{"formula": "HfO2 in the tetragonal P42/nmc structure with La replacing 12.5% of the cations, charge-balanced by vacancies on 3.12% of the O sites", "case": "clamped to the polar phase's (111) plane at 0% biaxial strain, in its own lowest orientation, one quasi-random Hf28La4O62 cell", "xc": "PBEsol", "remark": "not checked against measurements; the tetragonal cell is distorted, and is tetragonal only on average; nearer to cubic than to tetragonal", "⟨ε_∞⟩": 5.08}
{"formula": "β-Ga2O3", "sg": "C2/m", "case": "As on the O site, threefold (two tetrahedral Ga neighbors) O site, charge +1, no free-carrier scattering, 1e20 defects/cm³", "xc": "PBEsol (partly with r²SCAN force constants) + T-matrix and Boltzmann transport", "remark": "the same calculation in r2SCAN missed its lab check on dopants that give free carriers; the defect's scattering is probably a little low; the longest shear waves are probably too slow", "average phonon-defect scattering rate at 1 THz [ns⁻¹]": 0.69}
{"formula": "Si(100)-(2×1) with two H per dimer, one on each dimer atom", "case": "reaction Si-H* + HfCp(OMe)3 → Si-Hf(C5H5)(OMe)2* + MeOH (HfCp(OMe)3 = (cyclopentadienyl)trimethoxohafnium), 1.18 nm² cell", "xc": "r²SCAN+rVV10", "remark": "not checked against measurements", "adsorbed-product state energy with respect to the isolated reactants [eV]": 0.17, "ΔE, separated reactants → separated products [eV]": 0.60, "E_des of the gaseous product [eV]": 0.43}
{"formula": "XeF2 adsorbed on hydroxylated hexagonal La2O3(0001) with 10.0 OH per nm²", "case": "coverage 0.83 per nm², intact", "xc": "r²SCAN+rVV10", "remark": "one of several forms of this termination; the surface is metastable, as it has a lower form; at best metastable, as a reacted form is lower in r2SCAN+rVV10", "adsorbate charge state from Bader charge analysis (net charge, electron gain negative) [e]": -0.05, "change in vacuum level on adsorption [eV]": 0.00}
{"formula": "WCl6 on clean Co(0001)", "case": "coverage 1.19 per nm², intact", "xc": "r²SCAN+rVV10", "remark": "partly dissociated, with a bond stretched by over 18%; at best metastable, as a reacted form is lower in r2SCAN+rVV10", "shortest interfacial Cl-Co bond, adsorbate Cl to substrate Co [Å]": 2.31, "largest W-Cl bond length change upon adsorption [Å]": 0.509}
{"formula": "dissociative electron capture by gaseous GaCl2Br to give GaClBr⁻ and atomic chlorine", "xc": "ωB97M-V//ωB97X-D3(BJ)", "remark": "not checked against measurements", "thermochemical threshold at 0 K [eV]": 0.93}
{"formula": "α-cristobalite SiO2(101) surface with 4.9 single silanol groups per nm²", "case": "O atom (in C2H6InO3; bonded to O and In; accepting an H bond from O) of the adsorbed product of the step O-InMe2* + O3 → O-InMe(OOOMe)* (earlier: InMe3 binds at O-H and loses Me as CH4), coverage 0.61 per nm²", "xc": "r²SCAN+rVV10", "remark": "the product may have lower forms", "internuclear distance of the oxygen-oxygen bond [Å]": 1.43, "O-In bond distance [Å]": 2.11, "r(H···A) as hydrogen-bond acceptor from O–H [Å]": 1.60, "vertical position with respect to the top non-H surface atom prior to adsorption [Å]": 1.5}
{"formula": "amorphous indium gallium zinc oxide with an atomic ratio of In:Ga:Zn = 1:2:1", "case": "In atom (neighbours O at 2.07, 2.08, 2.28 and 2.40 Å; H at 1.81 Å; nearest metal Ga at 3.05 Å; 1.81 Å from the defect) at an O vacancy holding one H (charge +1; as H on metal; the missing O was bonded to 3 In and 1 Ga; nearest metals In at 1.9 Å, In at 2.5 Å, In at 2.6 Å, Ga at 2.7 Å and Zn at 3.0 Å)", "xc": "r2SCAN", "remark": "such values missed their lab check, which had only other elements; a learned potential made the glass; includes a lasting rearrangement of the glass", "C_Q(¹¹⁵In) [MHz]": 248, "η_Q": 0.19}